First-principles data

Q: What does ωB97M-V/SMD//B3LYP-D4 give for the aqueous cleavage of the Ge-N bond of Ge(OH)3-NHGeH3 (a cluster model of germanium oxynitride) by OH⁻ (3 further explicit waters, etchant at 1 mol/L, associative path) (remark: this method missed its lab check)?
A: The relative Gibbs energy of the pre-reactive complex (25 °C, separated reactants as zero) is 3.9 kJ mol⁻¹, the Gibbs free energy of the first transition state (Ge-O bond formation and H transfer) relative to the separated reactants at 25 °C is 31.9 kJ mol⁻¹, the Gibbs free energy of the first intermediate (adduct) relative to the separated reactants at 25 °C is -5.2 kJ mol⁻¹, the ΔG of TS2 vs. separated reactants (H transfer, 25 °C) is 23.1 kJ mol⁻¹, the G(INT2, adduct) − G(separated reactants) at 25 °C is 7.1 kJ mol⁻¹ and the Gibbs free energy of TS3 (H transfer) relative to the separated reactants at 25 °C is 12.3 kJ mol⁻¹.

Task: estimate the transition-state theory on rev-vdW-DF2//r2SCAN+rVV10 result for the reaction [C4H7O]* + Hf(NEtMe)4 → NEtMe* + [C4H7O]Hf(NEtMe)3* (Hf(NEtMe)4 = tetrakis(ethylmethylamido)hafnium) at a full inhibitor layer of butanal (bound by butanal → C4H7O* + ½ H2; 4.0 per nm²) on W (110), bare (in-plane cell area 1.48 nm², pressure of the gas 10 Pa) (remark: not checked against measurements; from a constrained structure, not a true saddle; the final products' energy is unknown; the top may be a constrained point on the way into the layer; with estimated vibrations).
Answer: log10 of the net turnover frequency in s⁻¹ at 150 °C, neglecting competing reactions -48.6, log10 of the net turnover frequency in s⁻¹ at 250 °C, neglecting competing reactions -40.8 and log10 of the net turnover frequency in s⁻¹ at 350 °C, neglecting competing reactions -35.3